We ran r²SCAN, for the best-conducting or the mean polarisation on Ti5SiSb2 (space group I4/mcm, tetragonal) (remark: above a zero of ε1 at 1.79 eV that is too damped to count) and found that its lowest plasmon energy (best-conducting or mean polarization) is 18.86 eV.
We ran r2SCAN meta-GGA on BiAl2Te4 (space group P4/nnc, tetragonal) and found that its computed lowest direct bandgap is 2.05 eV.
We ran r2SCAN meta-GGA on NaTaWSi4O14 (space group Pc, monoclinic) and found that its B0 is 65 GPa.
We ran r2SCAN meta-GGA on TbB2C2 (space group P4/mbm, tetragonal) (remark: 4f moments left out) and found that its total magnetic moment per atom is 0.0 μB per atom.